DFT results

## triclinic KRbSe2O8F2 [P1], -2% equibiaxial strain in (010)
HSEsol results
computed E_gap: 5.2 eV

## trigonal ZrSnPtSe6 [P3m1], +2% equibiaxial strain in (0001)
r2SCAN-L results
computed E_gap: 0.2 eV

## Cd5ZnSSe5 [P3m1], -2% biaxial strain in the (0001) plane
PBE0-1/3 results
computed E_gap: 2.7 eV

## trigonal Hg3Zn3Se4Te2 [P3m1], +3% equibiaxial strain in (0001)
PBEsol results
computed E_gap: 0.0 eV

## monoclinic C6H14S5 [C2], under 3 GPa pressure
DSH results
computed E_gap: 6.1 eV

## monoclinic ordered InP0.375Sb0.625 [Cm], Cm ordering, 29% unlike pairs
PBEsol results
computed E_gap: 0.0 eV

## monoclinic C4H9PO4S [Pc], +3% [001] uniaxial strain, lateral dimensions fixed
r2SCAN+rVV10 results
computed E_gap: 4.4 eV

## monoclinic CdAl4Se7 [C2/c]
r2SCANh results
computed E_gap: 2.0 eV

## rhombohedral InGa6N7 [R3]
r2SCAN results
computed E_gap: 1.7 eV

## orthorhombic CdSr2RhO5 [Immm], -1.5% equibiaxial strain in (001)
HSE06 results
computed E_gap: 0.0 eV

## trigonal Zn2SnPbW2O12 [P-3]
PBEsol+U results
computed E_gap: 1.5 eV

## trigonal Ca2PbCl6 [P-31m], -1.5% equibiaxial strain in (0001)
TASK results
computed E_gap: 5.8 eV

## tetragonal Sr2Ca2SbBiSe [I4mm], at the lattice parameters of Ba2Ca2SbBiSe
PBEsol results
computed E_gap: 0.7 eV

## monoclinic NbWMoSe6 [Cm], -1% equibiaxial strain in (010)
HSE12 results
computed E_gap: 0.0 eV

## tetragonal Na2H4BO4Cl [P4/nmm]
GW (G0W0@r2SCAN) results
computed E_gap: 8.0 eV

## monoclinic CaNbVO6 [Cm]
r2SCAN results
computed E_gap: 2.9 eV

## Ba2TaNbO6 [P4/mmm]
PBEsol results
computed E_gap: 0.0 eV

## triclinic TaVSe5 [P-1]
r2SCAN results
computed E_gap: 0.0 eV

## orthorhombic Pd5In [Cmmm], +2.4% shear deformation between [010] and [100]
optPBE-vdW results
computed E_gap: 0.0 eV

## ZrMo3S2Te6 [P3m1], on the lattice of TiMo3S2Te6
HSE06 results
computed E_gap: 0.0 eV

## Na2CdMnCl6 [R3]
HSE06 results
computed E_gap: 4.0 eV

## tetragonal NbAg3 [P4/nmm], -0.5% axial strain in the [001] direction
HSE06 results
computed E_gap: 0.0 eV

## hexagonal Sc3CoGa3Ge2 [P-62m]
LDA results
computed E_gap: 0.0 eV

## rhombohedral PtNi3S6 [R-3], R-3 ordering, 50% unlike pairs
HSE03 results
computed E_gap: 0.0 eV